First-principles data

According to r²SCAN, ordered PbSe0.5Te0.5 [R-3m, #166] (+3% biaxial strain in (0001), no Poisson relaxation) (remark: without LO-TO splitting) has a top zone-centre optical mode of 128 cm^-1.

According to GGA-PBEsol, rhombohedral LaAlO3 (remark: without LO-TO splitting) has a top zone-centre optical mode of 752 cm^-1.

According to PET-OMAD-S (machine-learned potential), ScNi5 [F-43m, #216] (+1.6% biaxial strain in (111), no Poisson relaxation) (remark: without LO-TO splitting) has a top zone-centre optical mode of 388 cm^-1.

At the PET-OMat-S (machine-learned potential) level, Mg2InSbO6 [R3, #146] (remark: without LO-TO splitting) shows a top zone-centre optical mode of 655 cm^-1.

According to MACE-MPA-0 (machine-learned potential), Ca2LaTaO6 [C2/m, #12] (remark: without LO-TO splitting) has a top zone-centre optical mode of 733 cm^-1.

According to HSE, Bi2O2Te [I4/mmm, #139] (+3% axial strain in the [001] direction) (remark: without LO-TO splitting) has a top zone-centre optical mode of 403 cm^-1.

According to EAM (force field), D022 TaAl3 ((001) in-plane biaxial strain of +1%) (remark: without LO-TO splitting) has a top zone-centre optical mode of 270 cm^-1.

According to GGA-PBEsol, ordered Hg0.5Zn0.5Se [P3m1, #156] (at the lattice parameters of HgZnS2) (remark: without LO-TO splitting) has a top zone-centre optical mode of 273 cm^-1.